HSE06 ΔSCF on r2SCAN geometries gives an In atom (neighbours O at 2.05, 2.06, 2.19, 2.25 and 2.31 Å; nearest metal In at 3.20 Å; 2.76 Å from the defect) at interstitial H (charge +1; as a hydroxyl; nearest metals In at 2.8 Å, In at 2.8 Å, Ga at 2.8 Å, In at 2.9 Å and Ga at 2.9 Å) in a-InGaZnO₄ (low density, 4.75 g/cc) (remark: not checked against measurements; a learned potential made the glass; without the cell's charged background, about 0.2 eV higher per unit of positive charge) an In 3d XPS binding energy shift vs. the mean over In atoms in the defect-free film of 0.65 eV.
HSE06 ΔSCF on r2SCAN geometries predicts that an In atom (neighbours O at 2.09, 2.13, 2.21, 2.22 and 2.40 Å; H at 2.00 Å; nearest metal In at 3.35 Å; 2.0 Å from the defect) at interstitial H (charge -1; as H on metal; nearest metals In at 2.0 Å, In at 2.0 Å, In at 2.6 Å, In at 2.8 Å and In at 3.4 Å) in amorphous In2O3 (remark: not checked against measurements; a learned potential made the glass; usually not the lowest form at this charge; without the cell's charged background, about 0.2 eV higher per unit of positive charge) has an In 3d XPS binding energy shift vs. the mean over In atoms in the defect-free film of -0.30 eV.